DFT results

According to TASK, C replacing O, with added H, close to the interface of the a-SiO<sub>2</sub>/a-InGaZnO<sub>4</sub> heterostructure, model no. 2 (in the amorphous InGaZnO<sub>4</sub>, 1.9 Å away from interface 1) (remark: one site in one model; the glass itself may hold the carrier; the passivant doesn't stay bonded at the defect; includes a wider rearrangement of the stack; an unsure charge correction; its depth differs with its charge; the same calculation in HSE06 missed its lab check) has a thermodynamic charge-state transition energy (+7/-1) measured from the valence band top of amorphous InGaZnO<sub>4</sub> of 1.91 eV. According to TASK, nitrogen on the oxygen site near the interface of a-Al<sub>2</sub>O<sub>3</sub> on a-InGaZnO<sub>4</sub> (interface 2, depth 5.2 Å into a-Al<sub>2</sub>O<sub>3</sub>, 3 aluminum neighbors) (remark: one site in one model; a nearby site is lower; a lower state of another sort isn't counted; includes a wider rearrangement of the stack; not converged with the cell's size; an unsure charge correction; the same calculation in HSE06 missed its lab check) has a thermodynamic charge-state transition energy (+4/0) measured from the valence band top of amorphous InGaZnO<sub>4</sub> of 1.40 eV. According to TASK, C replacing O, plus added H, near the interface of an amorphous HfO<sub>2</sub> layer on amorphous InGaZnO<sub>4</sub> (in the amorphous InGaZnO<sub>4</sub>, 0.9 Å away from interface 1) (remark: one site in one model; the glass itself may hold the carrier; includes a wider rearrangement of the stack; an unsure charge correction; the same calculation in HSE06 missed its lab check) has a thermodynamic charge-state transition energy (+5/+3) measured from the valence band top of amorphous InGaZnO<sub>4</sub> of 2.06 eV.